First-principles data

(CH3)2NNH2* → CH3N(CH2)NH2* + H* on Ru(0001) at a DMPD precoverage of 1.3 nm⁻², 1.59 nm² cell, dmpd: 2,4-dimethylpentadienyl by harmonic transition-state theory on rev-vdW-DF2 (remark: this method missed its lab check on clean surfaces' barriers; any barrier to entering the layer is left out; may be too fast, as any rise to the separated fragments isn't counted) => log10 of the reactive sticking coefficient at 300 °C, neglecting site blocking by the layer 0.0
hydroxylated monoclinic ZrO2(-111) (bridging OH density 4.5 nm⁻²), band of the O-H stretch of hydrogen-bonded OH bonded to two Zr (one mode per cell) at the reacting site after the step O-H* + HfCl4 → O-HfCl3* + HCl, computational cell 1.3 nm² in area by DFT (PBEsol) (remark: not checked against measurements; the product may have lower forms; rough, from few k-points) => per-cell infrared absorption intensity summed over x and y in the surface plane 550 km/mol
Si3N4, recoiling Si atom, β-Si3N4 structure, bonded to 4 N, 182-atom cell at 0 K, kicked along [-0.54 0.06 0.49 -1], 34° from pointing at a bonded neighbour, on a line that passes 0.3 Å from the Si atom 3.0 Å ahead, one trajectory after a recoil of 97.2 eV by r2SCAN molecular dynamics => PKA displacement magnitude Δr(t = 412.7 fs) 1.76 Å
H-terminated Si(100)-(2×1) (one H per dimer atom), etch step (*Si)2(*SiH)Si• + F2(g) → (*Si)2(*SiH)SiF + F(g) (the dangling bond taking F from F2), simulation box with 1.18 nm² in-plane area by RPBE//r2SCAN+rVV10 (remark: not checked against measurements; other bonds change too) => ΣE(isolated products) − ΣE(isolated reactants) -3.66 eV, reaction energy ΔEr (free reactants to adsorbed products, desorption excluded) -7.23 eV, E_des of the gaseous product 3.58 eV